Crystal & Symmetry & Theory & Result \\
\hline
Ge$_{2}$MoN$_{4}$ & #194 & r2SCANh & calculated minimum vertical gap between the valence and conduction bands 2.19 eV; calculated E$_{g}$^SOC 1.31 eV; density 6.21 g cm⁻³; ΔE vs. competing phases -48 meV atom⁻¹ \\
NiAl$_{3}$ & #63 & DFT (r2SCAN) & magnetization M 0.0 μ_B/atom \\